1. V_O containing one H in amorphous In_4Sn_1Zn_1O_x, total charge -1, r(H–In)₁ = 1.78 Å, r(H–In)₂ = 1.89 Å, r(H···O) = 2.40 Å to the nearest O: r²SCAN (remark: a learned potential made the glass; this method's wavenumbers just missed their lab check) highest harmonic wavenumber of H 1813 1/cm, Bader charge on H -0.42 e
2. interstitial H in amorphous In2O3 (in cells of 150 atoms), total charge -1, r(H–In)₁ = 1.73 Å, r(H–In)₂ = 2.02 Å, r(H···O) = 2.51 Å to the nearest O: r²SCAN (remark: a learned potential made the glass; this method's wavenumbers just missed their lab check) highest harmonic wavenumber of H 1858 1/cm, Bader charge on H -0.42 e
3. H interstitial in an amorphous In-Si mixed oxide (In:Si = 5:1 by moles of metal), H attached to In at a distance of 1.73 Å, q = -1, no O closer to H than the one at 2.37 Å: r²SCAN (remark: a learned potential made the glass; this method's wavenumbers just missed their lab check) highest harmonic wavenumber of H 1755 1/cm, Bader charge on H -0.38 e
4. interstitial H in amorphous In-W-Zn oxide (In:W:Zn = 3:1:2), charge -1, with H bonded to Zn at 1.66 Å, In at 1.90 Å, and 2.80 Å from the nearest O: r²SCAN (remark: a learned potential made the glass; this method's wavenumbers just missed their lab check) highest harmonic wavenumber of H 1538 1/cm, Bader charge on H -0.41 e
5. V_O containing one H in amorphous In_3Hf_1Zn_2O_x, q = +1, d(H–Zn) = 1.85 Å, d(H–In) = 1.87, 2.17 Å, nearest H···O = 2.39 Å: r²SCAN (remark: a learned potential made the glass; this method's wavenumbers just missed their lab check) highest harmonic wavenumber of H 1458 1/cm, Bader charge on H -0.47 e